First-principles data

reduced-density amorphous InGaZnO4 (ρ = 5.24 g cm⁻³), Zn atom (bonded to 4 O; 3.02 Å from the defect) at an O vacancy holding one H (charge -1; as H on metal; the missing O was bonded to 2 Ga and 1 Zn; nearest metals Ga at 1.4 Å, Ga at 1.4 Å, Zn at 1.9 Å, Ga at 3.8 Å and In at 3.8 Å) by r2SCAN meta-GGA (remark: not checked against measurements; a learned potential made the glass; metals trap two of the electrons, and in HSE06 such forms are almost never as stable as charge +1; without the cell's charged background, about 0.2 eV higher per unit of positive charge; with the core hole its sign may differ) → initial-state Zn 1s binding energy relative to the average for zinc in the defect-free film 0.03 eV, initial-state Zn 1s core-level binding energy shift relative to the same atom in the defect-free structure -0.09 eV